Calculated properties

| Formula | Space group | Case | Method | Typical dNN(W–W) [Å] | Typical nearest-neighbor distance from W to Cu [Å] | Typical nearest-neighbor distance from W to Al [Å] | Typical dNN(Cu–Cu) [Å] | Typical nearest-neighbor distance from Cu to Al [Å] | Typical dNN(Al–Al) [Å] |
|---|---|---|---|---|---|---|---|---|---|
| copper dialuminide | I4/mcm, No. 140 | randomly distributed substitutional W on Al sites, concentration 4% on the aluminum sublattice, 2.9 per 100 sites overall | GGA-PBEsol | 4.98 | 2.67 | 2.58 | 2.38 | 2.52 | 2.70 |